{"compound": "SF3⁺ + Br + 2e⁻ channel in electron ionization of gaseous SF3Br", "method": "PBE0-D3(BJ)//ωB97X-D3(BJ)", "remark": "not checked against measurements", "0 K thermochemical threshold energy [eV]": 10.24}
{"compound": "HF2⁻-induced rupture of the Si–Si bond in the model SiGe cluster SiH2(OH)-Si(SiH3)(GeH3)2 in water", "system": "3 further explicit waters, etchant at 1 mol/L, associative path", "method": "PBE0-D3(BJ)/SMD//B3LYP-D4", "remark": "this method missed its lab check; the change with temperature is unreliable", "log10 of the reaction rate per bond in 1/s from the Eyring equation at 80 °C with 1 M etchant": 3.5}
{"compound": "first intermediate (INT1) of the Si(OSiH3)3-OH + HF2⁻ reaction in water (Si–O bond cleavage, cluster model of SiO2)", "system": "3 further explicit waters, etchant at 1 mol/L, associative path; at this point: adduct", "method": "ωB97M-V/SMD//B3LYP-D4", "bond order (Wiberg) of the Si–O linkage to the departing fragment": 0.68, "IAO-derived charge of the silicon center [e]": 1.89, "IAO atomic charge on the departing O atom [e]": -0.87, "Si–F Wiberg index for the newly created bond": 0.45}
{"compound": "amorphous indium-gallium oxide (1:1 In:Ga)", "system": "O atom (bonded to 2 In and 1 Ga; 2.26 Å from the defect) at interstitial H (charge -1; as a hydroxyl; nearest metals Ga at 2.4 Å, In at 2.6 Å, Ga at 2.9 Å, Ga at 3.0 Å and Ga at 3.1 Å)", "method": "r2SCAN", "remark": "not checked against measurements; a learned potential made the glass; metals trap two of the electrons, and in HSE06 such forms are almost never as stable as charge +1; includes a lasting rearrangement of the glass; without the cell's charged background, about 0.2 eV higher per unit of positive charge; with the core hole its sign may differ", "ΔEB(O 1s, initial state) with respect to the pristine-film O average [eV]": 0.26, "initial-state O 1s core-level binding energy shift relative to the same atom in the defect-free structure [eV]": 0.26}